First-principles data

[rev-vdW-DF2] reaction Ni(dmap)* + H* → Ni* + Hdmap* on Ni/Si-terminated NiSi(111), Hdmap: 1-dimethylamino-2-propanol, dmap: 1-dimethylamino-2-propoxide (remark: the saddle is only one stage's, and another may be higher; a much lower path may exist; DFT didn't follow the whole path): stretched Ni-N bond length in the TS geometry (bond breaking) = 2.05 angstrom, d_TS(O-H), forming bond = 1.35 angstrom, modulus of the imaginary harmonic frequency of the transition structure on a rigid slab = 1225 cm⁻¹, Bader charge on the adsorbate in the transition state (net) = -0.48 e, E_ZPE(TS) − E_ZPE(IS) = -0.09 eV
[rev-vdW-DF2] reaction Ni(Me-amd)* + H* → Ni* + HMe-amd* on Al/Ni-terminated NiAl(110), HMe-amd: N,N'-dimethylacetamidine, Me-amd: N,N'-dimethylacetamidinate (remark: the saddle is only one stage's, and another may be higher; DFT didn't follow the whole path): stretched Ni-N bond length in the TS geometry (bond breaking) = 2.02 angstrom, d_TS(N-H), forming bond = 1.42 angstrom, modulus of the imaginary harmonic frequency of the transition structure on a rigid slab = 1207 cm⁻¹, Bader charge on the adsorbate in the transition state (net) = -0.91 e, E_ZPE(TS) − E_ZPE(IS) = -0.04 eV